bare W(110), reaction C6H5S* + H2O → PhSH + OH* at a full inhibitor layer of benzenethiol (bound by PhSH → C6H5S* + ½ H2; 2.0 per nm²), 1.48 nm² cell
functional: r2SCAN+rVV10
H-S distance at the transition state (a bond that the reaction forms): 1.53 Å
O-H distance at the transition state (a bond that the reaction breaks): 1.37 Å
S-W distance at the transition state (a bond that the reaction breaks, shortest of 3): 2.62 Å
S-W distance at the transition state (a bond that the reaction breaks, longest of 3): 3.52 Å
C-W distance at the transition state (a bond that the reaction breaks, shortest of 10): 2.21 Å
C-W distance at the transition state (a bond that the reaction breaks, longest of 10): 3.10 Å